DFT results

At the r²SCAN+rVV10 level, Ti2PtTe4 in Cm, no. 8 shows a mass per unit volume of 7.26 g/cm³, an energy relative to the most stable decomposition products of 52 meV/atom, an E_coh per atom of 4.46 eV per atom and a total density of states (TDOS) at EF of 0.45 per eV per atom.

According to r2SCAN meta-GGA, MnBeF6 in Imm2, no. 44 has a mass per unit volume of 2.90 g/cm³, an energy relative to the most stable decomposition products of 17 meV/atom and an E_coh per atom of 4.44 eV per atom.

According to r2SCAN meta-GGA, Mo4C in P21 has a mass per unit volume of 9.49 g/cm³, an E_coh per atom of 6.00 eV per atom and a total density of states (TDOS) at EF of 0.614 per eV per atom.

At the r2SCAN meta-GGA level, MoGaB in Cmcm shows a mass per unit volume of 8.42 g/cm³, an E_coh per atom of 5.20 eV per atom and a total density of states (TDOS) at EF of 0.23 per eV per atom.